Simulation summary

formula, symmetry, system, functional, remark, result
a-Al2O3 functionalized with OH at 7.2 groups/nm², -, "N atom (bonded to 2 C and Mo) of intact adsorbed Mo(NMe2)4, adsorbed at an areal density of 0.90/nm²", r2SCAN ΔSCF on r2SCAN+rVV10 geometries, "not checked against measurements; one small patch, and a learned potential made the glass; the surface is metastable, as it has a lower form; at best metastable, as a reacted form is lower", core-level N 1s binding-energy shift (relative to N bonded to 2 C and Mo in gaseous Mo(NMe2)4) 0.90 eV; initial-state part of the N 1s shift (relative to N bonded to 2 C and Mo in gaseous Mo(NMe2)4) 1.68 eV; final-state (screening) part of the N 1s shift (relative to N bonded to 2 C and Mo in gaseous Mo(NMe2)4) -0.78 eV
gas-phase ion-pair formation e⁻ + SnH2(OH) → SnH2⁺ (as loosely held pieces) + OH⁻ + e⁻, -, -, B2GP-PLYP-D3(BJ)//ωB97X-D3(BJ), not checked against measurements, minimum energy thermochemically required for the reaction at 0 K 8.59 eV
"barium-doped HfO2 in the polar Pca2_1 phase, Ba on 3.12% of cation sites with compensating V_O on 1.56% of O sites", -, "on a (111) polar-phase template at +2% epitaxial strain, in its own energetically favored orientation, one Hf31BaO63 quasirandom configuration", r2SCAN, not checked against measurements, smallest of the three pseudocubic lattice parameters 5.075 Å; intermediate pseudocubic lattice parameter 5.118 Å; longest pseudocubic lattice constant 5.320 Å
monoclinic (P21/c) ZrO2 with Ga on 6.25% of the cation sites and compensating vacancies on 1.56% of the O sites, -, "clamped to the polar phase's (111) plane at +1% biaxial strain, in its own lowest orientation, one quasi-random Zr30Ga2O63 cell", r2SCAN+rVV10, -, V/N_cation 33.31 Å3; mean in-plane stress (tensile positive) -4.5 GPa
amorphous indium gallium zinc oxide with an atomic ratio of In:Ga:Zn = 2:1:3, -, "In atom (bonded to 5 O; 3.67 Å from the defect) at an O vacancy holding one H (charge +1; as H on metal; the missing O was bonded to 1 In, 1 Ga and 2 Zn; nearest metals Ga at 1.8 Å, Zn at 2.0 Å, Zn at 2.4 Å, In at 2.6 Å and Zn at 3.5 Å)", HSE06 on r2SCAN geometries, "such values missed their lab check, which had only other elements; a learned potential made the glass", ¹¹⁵In C_Q 389 MHz
indium gallium zinc oxide, "P2/m, monoclinic", "Mn substituting for Ga, Ga and Zn ordered in rows, charge 0, spin 2, about Cs symmetry, nucleus: Mn with 5 O at 1.90 to 1.97 Å, part of the defect and with the most spin", r2SCAN on HSE06 geometries, "transition-metal guests' couplings missed their lab check; the orbital term is left out, and may be large", A_iso(⁵⁵Mn) -109 MHz; A_aniso(⁵⁵Mn) (A∥ = A_iso + 2A_aniso) -31.6 MHz
P substituting for Ru at the coincidence interface of RuAl(110) with Ta-terminated WC-type TaN(0001), -, "one solute atom per 1.51 nm², matched at 6:10 surface cells, rotated by 24.7°, TaN strained by 1.6% and -0.5%", r2SCAN, "not checked against measurements; an idealized interface, with no sites tried inside the TaN; a lower, rearranged form isn't counted", "lowest segregation energy, referenced to a substitutional site in bulk RuAl (negative values favour segregation) -0.89 eV"
Ti5Si3, P63/mcm, "dissolved Ru, rich limits set by the pure elements or spontaneous vacancies, ignoring other compounds", r2SCAN, not checked against measurements, "equilibrium activation energy for diffusion by the interstitial mechanism, relative to its most stable site (Ti-rich limit) 1.91 eV; equilibrium activation energy for diffusion by the interstitial mechanism, relative to its most stable site (Si-rich limit) 2.91 eV"
tantalum monoarsenide, "I41md, tetragonal", "freestanding (100) thin film (t = 0.69 nm), 4 monolayers", r2SCAN, this method missed its lab check on elements' work functions, Φ 4.86 eV
PtCaSb, "Pnma, orthorhombic", "r2SCAN cell and atomic positions, with c > a > b", r2SCAN + SOC, -, average carrier speed at the Fermi level 5.46 ×10⁵ m/s
SnHgSr, "P63mc, hexagonal", r2SCAN lattice parameters and atomic positions, r2SCAN + SOC, "its Fermi surface is small, so slight doping could change this greatly", average carrier speed at the Fermi level 6.15 ×10⁵ m/s
the gas-phase ion-pair formation e⁻ + SiF3O → SiF3⁺ + O⁻ + e⁻, -, -, CCSD(T)//ωB97X-D3(BJ), not checked against measurements, minimum energy thermochemically required for the reaction at 0 K 12.62 eV
gaseous PtBr2, -, name: platinum dibromide, ωB97M-V//ωB97X-D3(BJ), -, 2S+1 (ground state) 3
otherwise H-covered Ge(110), -, "reaction Si2H6(g) → SiH3* + SiH3* (dissociative adsorption) at two bonded surface atoms (bare Ge and bare Ge), 1.36 nm² cell", HSE06-D3(BJ)//r2SCAN+rVV10, r2SCAN+rVV10 missed its lab check on barriers, Ea (relative to the adsorbed state) 0.79 eV; ETS − E(separated reactants) 0.21 eV; reverse barrier 2.43 eV; max(Ej − Ei) over all states i and later states j of the reaction path 0.79 eV
bare Cu(111) versus bare amorphous HfO2, -, "initial uptake of HfCl4 after the inhibitor (dimethylamino)trimethylsilane (100 Pa; a layer with a one-molecule gap in each cell wherever it stays, which leaves bare HfO2 with none), 10 Pa precursor partial pressure", transition-state theory on r2SCAN+rVV10 (no better than guessing on published processes), "this method missed its lab check on sticking probabilities; first steps on ideal surfaces, not a film's selectivity; one patch of a glass that a learned potential made; the limits are for a further step that takes 1 s or no time; this approach missed its lab check on selectivity; uptake on bare HfO2 may be too high", lower limit of log10 of the uptake rate on Cu(111) over that on bare HfO2 (150 °C) -3.0; lower limit of log10 of the uptake rate on Cu(111) over that on bare HfO2 (250 °C) -5.5; lower limit of log10 of the uptake rate on Cu(111) over that on bare HfO2 (350 °C) -7.2; upper limit of log10 of the uptake rate on Cu(111) over that on bare HfO2 (150 °C) 0.0; upper limit of log10 of the uptake rate on Cu(111) over that on bare HfO2 (250 °C) 0.0; upper limit of log10 of the uptake rate on Cu(111) over that on bare HfO2 (350 °C) 0.0
bare monoclinic WO3(001), -, "ordered monolayer of the thiol C11H24S (R-SH → RS* + H*, R = undecyl, H* on a surface anion), 1.84 molecules per nm², 1 per cell", BEEF-vdW on rev-vdW-DF2 geometries, "this kind of calculation missed its lab check; such changes were mostly too negative; protons moved, so the layer isn't quite the equation's product", "work function change upon coating (vacuum level shift, no band bending) -1.15 eV"
a-HfO2 functionalized with OH at 6.7 groups/nm², -, "surface Hf atom (bonded to 6 O, and to F of the adsorbate; 3.3 Å below the adsorbate-free surface's top heavy atom) beside intact adsorbed CHF3, adsorbed at an areal density of 0.84/nm²", r2SCAN+rVV10, "one small patch, and a learned potential made the glass", shortest Hf–O bond 1.97 Å; largest bond length d(Hf–O) 2.24 Å; bond length between surface Hf and adsorbate F 2.69 Å
gaseous In(NCO)3, -, name: tris(isocyanato)indium, ωB97X-D3(BJ), -, stockholder (Hirshfeld) charge on In 0.95 e; Hirshfeld charge on each isocyanato ligand -0.32 e
protonolysis reaction SiCl(CH3)3(g) + N2H4(g) → SiCl(CH3)2(NHNH2)(g) + CH4(g), -, -, transition-state theory with Eckart tunneling on r2SCAN-D4//ωB97X-D3(BJ), the same calculation in ωB97M-V missed its lab check on rates, log₁₀[k∞(100 °C)/(cm³ molec⁻¹ s⁻¹)] -42.3; log₁₀[k∞(200 °C)/(cm³ molec⁻¹ s⁻¹)] -36.6; log₁₀[k∞(300 °C)/(cm³ molec⁻¹ s⁻¹)] -32.8; log₁₀[k∞(400 °C)/(cm³ molec⁻¹ s⁻¹)] -30.0
initially bare InP(110) surface at HBr coverage of 6.1 nm⁻², -, surface unit cell of 1.47 nm², r2SCAN+rVV10, "a rebuilt layer, which a real surface needn't reach", "mean Bader charge of lifted surface In bonded to 3 Br from the added atoms, before modification 0.87 e; final mean Bader charge on lifted surface In with 3 bonds to added Br 1.36 e; avg. In–P backbond length, pre-modification (only bonds left intact, raised surface In with 3 added Br attached) 2.509 Å; average length of the intact In–P back bonds after surface modification (lifted surface In bonded to 3 added Br) 2.586 Å"
gas-phase dissociative electron attachment e⁻ + SiCl4(NHMe2) → SiCl3(NHMe2)⁻ (as loosely held pieces) + Cl, -, -, r2SCAN-D4//ωB97X-D3(BJ), not checked against measurements, minimum energy thermochemically required for the reaction at 0 K 1.60 eV
aqueous-phase process Si(NH2)(OSiH3)2(NHSiH3) + H3PO4 → SiH3(NH2) + Si(NH2)(OSiH3)2(OP(O)(OH)2), -, "pure water as a continuum only, non-dissociated solutes at 1 mol/L", ωB97M-V/C-PCM//B3LYP-D4, checked against only a few measurements, ΔG_rxn at 25 °C -33.9 kJ/mol
"tetragonal (P42/nmc) ZrO2 with Si on 12.5% of the cation sites, with the dopants filling adjacent cation planes in turn, normal to the polar phase's b axis", -, "stress-free, Zr28Si4O64 cell", LDA, not checked against measurements, smallest of the three pseudocubic lattice parameters 4.948 Å; intermediate pseudocubic lattice parameter 5.050 Å; longest pseudocubic lattice constant 5.051 Å
bare TiN(100) surface, -, "reaction Mo(MeCp)(CO)2(NO) → O* + C8H7MoNO2* (Mo(MeCp)(CO)2(NO) = dicarbonyl(methylcyclopentadienyl)(nitrosyl)molybdenum) at a full inhibitor layer of acetic acid (bound by AcOH → C2H3O2* + ½ H2; 5.6 per nm²), A = 1.78 nm², P = 10 Pa", transition-state theory on rev-vdW-DF2//r2SCAN+rVV10, "not checked against measurements; from a constrained structure, not a true saddle; its electronic state is in doubt; the top may be a constrained point on the way into the layer; with estimated vibrations", "common logarithm of the forward reaction rate coefficient (per second, from the adsorbed state) at 250 °C -26.9"
gas-phase dissociative ionization e⁻ + GaMe(SiMe3) → Ga(SiMe3)⁺ + CH3 + 2 e⁻, -, -, ωB97M-V//ωB97X-D3(BJ), not checked against measurements, minimum energy thermochemically required for the reaction at 0 K 8.27 eV
bare Ir(111), -, "surface Ir atom (bonded to H and 9 Ir, and to As of the adsorbate; 0.1 Å above the adsorbate-free surface's top heavy atom; one of 2 alike) beside reacted AsH3 (split into As (on Ir) and 3 × H (on Ir)), coverage 0.98 per nm²", r2SCAN+rVV10, other products may be lower, length of the Ir–H bond 1.83 Å; smallest bonded Ir–Ir distance 2.72 Å; length of the longest iridium–iridium bond 2.78 Å; bond length between surface Ir and adsorbate As 2.42 Å
amorphous indium gallium zinc oxide with an atomic ratio of In:Ga:Zn = 10:1:1, -, "O atom (neighbours In at 2.01 Å (which has 5 O), Ga at 2.04 Å (5 O), In at 2.12 Å (6 O), In at 2.20 Å (5 O)), quenched, defect-free, sample ID 3, 1 eV broadening applied, energy calibrant: measured ZnO peak", LAK with a full core hole on r2SCAN geometries, such values missed their lab check; a learned potential made the glass, "X-ray absorption onset E_onset at the O K edge (0.25 Mb criterion) 531.88 eV; E_centroid (O K-edge XAS, 528–548 eV) 538.95 eV; O K-edge XAS peak position (1st of 2 peaks) 533.2 eV; O K-edge NEXAFS peak energy (2nd peak out of 2) 539.6 eV"
surface-bound BO on silicon-terminated Mo3Si(110), -, -, rev-vdW-DF2, -, q_ads (Bader) -1.03 e; work function change upon adsorption at one adsorbate per 1.35 nm² 0.19 eV; wavenumber of the stiffest harmonic adsorbate mode 1213 cm-1
*CH2 → *CH + *H on NiSi2(111) (Si-terminated), -, -, optB88-vdW//rev-vdW-DF2, the same calculation in rev-vdW-DF2 missed its lab check, activation energy (Ea) relative to the adsorbed reactant state 1.55 eV
B-diniobium pentoxide, -, Ru substituting for Nb, r2SCAN with HSE06 band edges, less sure for a partly filled d or f shell; the host's gap is unsure, transition level ε(3−/2−) measured from the VBM 3.51 eV; transition level ε(3−/2−) measured down from the CBM 0.55 eV
romarchite (tin(II) oxide), -, "O vacancy next to an O vacancy, charge +2, atom: Sn with 2 O at 2.18 to 2.20 Å, 2.1 Å from the defect", PBEsol ΔSCF on r2SCAN geometries, "such values missed their lab check, which had only other elements; less sure, as charge may have moved towards the hole", Sn 3d core-level binding energy shift from the defect-free crystal -0.21 eV
gaseous NiClBr, -, name: bromochloronickel, ωB97M-V//ωB97X-D3(BJ), not checked against measurements; a ground state's spin is unsure, first adiabatic ionization energy 10.76 eV